DFT results

| Crystal | Method | Result |
|---|---|---|
| tetragonal chromium dioxide (100)/cubic dysprosium oxide (110) | r2SCAN+rVV10 | minimum distance across the interface d_min 1.77 angstrom; interface dipole potential 2.54 eV |
| tetragonal tungsten monoboride (112)/orthorhombic LaAsTe(101) | r2SCAN+rVV10 | minimum distance across the interface d_min 2.70 angstrom; interface dipole potential 1.06 eV |
| I4/mcm CoSn2(101) on P21/c BaO2H2(001) | r2SCAN+rVV10 | minimum distance across the interface d_min 2.16 angstrom; interface dipole potential 2.15 eV |
| α-Pt₂Si(100)/monoclinic bismuth scandate (010) | r2SCAN+rVV10 | minimum distance across the interface d_min 1.68 angstrom |
| rock-salt neodymium monotelluride (100)/rhombohedral Ti₈C₅(011̄2) | r2SCAN+rVV10 | minimum distance across the interface d_min 2.60 angstrom |
| P6222 NbSi2(0001) on P21/c As2Se3(010) | r2SCAN+rVV10 | minimum distance across the interface d_min 2.34 angstrom; interface dipole potential -0.63 eV |
| hexagonal cobalt(101̄1)/anti-Ruddlesden–Popper Ca₄Bi₂O(001) | r2SCAN+rVV10 | minimum distance across the interface d_min 2.77 angstrom; interface dipole potential 1.80 eV |
| tetragonal niobium arsenide (103)/rhombohedral KErS₂(101̄4) | r2SCAN+rVV10 | minimum distance across the interface d_min 2.61 angstrom; interface dipole potential 1.35 eV |
| P-3m1 Ni2In3(0001) on R-3m Sb2Te3(0001) | r2SCAN+rVV10 | minimum distance across the interface d_min 2.94 angstrom; interface dipole potential -0.15 eV |
| hexagonal aluminum diboride (0001)/tetragonal Si₃Ge(112) [diamond structure (110)] | r2SCAN+rVV10 | minimum distance across the interface d_min 2.03 angstrom; interface dipole potential 1.23 eV |
| monoclinic tantalum diantimonide (201̄)/tetragonal hafnium oxide (001) | r2SCAN+rVV10 | minimum distance across the interface d_min 2.20 angstrom; interface dipole potential 0.40 eV |
| cubic MgAg(100)/sulvanite-type copper tantalum telluride (100) | r2SCAN+rVV10 | minimum distance across the interface d_min 2.66 angstrom; interface dipole potential 0.59 eV |
| orthorhombic titanium monosilicide (001)/anti-bixbyite magnesium phosphide (110) | r2SCAN+rVV10 | minimum distance across the interface d_min 2.27 angstrom; interface dipole potential 0.38 eV |
| cubic FeNi₃(111)/rhombohedral nickel titanate (0001) | r2SCAN+rVV10 | minimum distance across the interface d_min 2.08 angstrom; interface dipole potential 1.56 eV |
| cubic ZrIr₃(110)/perovskite gadolinium scandate (100) | r2SCAN+rVV10 | minimum distance across the interface d_min 2.05 angstrom; interface dipole potential 0.42 eV |
| I4mm BaSrTi2O6(110) [perovskite (100)] on Cmc21 SrBi2Ta2O9(100) | r2SCAN+rVV10 | minimum distance across the interface d_min 1.94 angstrom; interface dipole potential -1.22 eV |